* thermal ALD of Ru on Ru(0001) from Ru(CH2CHCHCH2)(PhEt), then chd, doses: 10 Pa for 2 s then 100 Pa for 10 s, with 5 s purges, PhEt: ethylbenzene, chd: 1,3-cyclohexadiene: a mean-field microkinetic model on RPBE//rev-vdW-DF2 (worse than guessing on published processes) (remark: this model missed its lab check; the precursor already loosens a ligand as it lands; the model has no sink for the precursor's carbon, so any that stays limits growth; no growth of Ru, with solid C favoured; that may be false, as this functional puts deposition too far uphill) net Ru growth per cycle (100 °C) 0.00 atoms/nm², net Ru growth per cycle (200 °C) 0.00 atoms/nm², net Ru growth per cycle (300 °C) 0.00 atoms/nm², net Ru growth per cycle (400 °C) 0.00 atoms/nm²